{"compound": "gas-phase dissociation CrCpF → CrCp + F", "method": "B2GP-PLYP-D3(BJ)//ωB97X-D3(BJ)", "remark": "not checked against measurements", "bond dissociation energy at 0 K [eV]": 5.60}
{"compound": "anti-aligned bilayer HfS₂ under interlayer sliding (initial stacking AbC AcB, final stacking AbC BaC)", "system": "compressed along the stacking direction at 1 GPa, stacking written bottom first, anions in caps", "method": "optB86b-vdW", "remark": "not checked against measurements", "peak interlayer shear stress [MPa]": 365}
{"compound": "H₂O₂-mediated oxidation of the SiGe model compound Si(GeH₃)(SiH₃)₂–H at the Si–H bond in water", "system": "multistep oxidation in 1 M etchant with 3 extra explicit solvent waters", "method": "LC-ωPBE-D3(BJ)/SMD//B3LYP-D4", "remark": "this method missed its lab check; in ωB97M-V/SMD it lies below a neighboring minimum, so is no barrier from that side", "Gibbs energy of the first transition state relative to the separated reactants (Si-O forms and 2 H transfers, 25 °C) [kJ/mol]": 109.9}
{"compound": "Mo3Si", "space_group": "Pm-3n", "system": "Rh migration by the interstitial mechanism", "method": "optB86b-vdW on r2SCAN geometries", "remark": "not checked against measurements", "migration barrier (in all three dimensions) [eV]": 0.92, "solution energy at the highest saddle (against bulk Rh) [eV]": 6.64}